Computed values

Q: What does DFT-r2SCAN give for cubic NbZrSrBaO6 [F-43m] (remark: metallic, and in good metals electrons carry most of the heat)?
A: The B/G ratio is 1.90, the longitudinal sound velocity v_L is 7.06 km/s, the transverse wave speed c_T is 3.92 km/s, the v_m is 4.37 km/s, the Debye temperature T_D is 540 K and the minimum lattice contribution to the thermal conductivity is 1.4 W m-1 K-1.

Q: What does r2SCAN shifted to the HSE06 gap give for rhombohedral RhBiO3 [R3c]?
A: The refractive index in the long-wavelength limit is 3.01, the high-frequency dielectric constant ε_∞ is 9.03, the real refractive index (589 nm) is 3.47, the birefringence in the long-wavelength limit is 0.134, the birefringence Δn at 589 nm is 0.244 and the photon energy at which the direct absorption coefficient reaches 1 μm⁻¹ is 2.40 eV.

Task: estimate the DFT-r2SCAN result for rhombohedral Y8NSe3S4 [R-3m].
Answer: wavelength of the dip in reflectivity 400 nm and dip reflectance 10 %

Task: estimate the DFT-r2SCAN result for tetragonal BiIn3Au4Ba2 [P-4m2].
Answer: imaginary part of the interband dielectric function at 0.5 eV 108, imaginary part of the interband dielectric function at 0.75 eV 53, imaginary part of the interband dielectric function at 1 eV 38, imaginary part of the interband dielectric function at 1.25 eV 29, imaginary part of the interband dielectric function at 1.5 eV 24 and imaginary part of the interband dielectric function at 2 eV 16

Task: estimate the DFT-r2SCAN result for orthorhombic InPd3Sb2 [Cmcm].
Answer: elastic modulus c11 149 GPa, elastic modulus c12 102 GPa, elastic modulus c13 98.4 GPa, elastic modulus c22 141 GPa, elastic modulus c23 97.4 GPa and elastic modulus c33 151 GPa

Task: estimate the DFT-r2SCAN result for NbRhAl [P63/mmc].
Answer: color coordinate L* 84, CIELAB a* 1, yellowness (b*) -1 and colour coordinate C* (CIELAB) 1

Task: estimate the r2SCAN+rVV10 result for cubic In3Se4 [P-43m] (remark: metallic, and in good metals electrons carry most of the heat).
Answer: B/G ratio 9.58, longitudinal sound velocity v_L 2.57 km/s, transverse wave speed c_T 0.78 km/s, v_m 0.89 km/s, Debye temperature T_D 85 K and minimum lattice contribution to the thermal conductivity 0.24 W m-1 K-1

Q: What does DFT-r2SCAN give for monoclinic NpK3Cs2O6 [C2/m]?
A: The Cs 5p orbital occupancy per atom is 5.9, the mean energy of the filled cesium 5p states measured from the valence band edge is -7.37 eV, the K 3p orbital occupancy per atom is 6.0, the mean energy of the filled potassium 3p states measured from the valence band edge is -12.70 eV, the Np 6d orbital occupancy per atom is 1.8 and the mean energy of the filled neptunium 6d states measured from the valence band edge is -2.53 eV.